Simulation summary

Q: What does DFT-HSE06 give for neutral interstitial N (N_i) in HfN8Ti7 in Cmmm (calculated in a cell of 32 atoms)?
A: The DOS within ~0.4 eV of E_F is 0.299 states/eV per atom.

Task: estimate the HSE03 result for the (11-20) face of AuCMn2 in R-3m (slab thickness = 7.2 Å).
Answer: total magnetic moment per atom 1.7 μ_B/atom

Q: What does DFT-PBEsol give for Bi4CdHf4Mg3 in Amm2?
A: The atomic volume is 24 Å^3/atom.

Task: estimate the DFT-HSE06 result for a slab cut parallel to the (001) plane of Pt2Rh (ca. 12 Å thick, outermost platinum exchanged for nickel).
Answer: calculated band gap 0.0 eV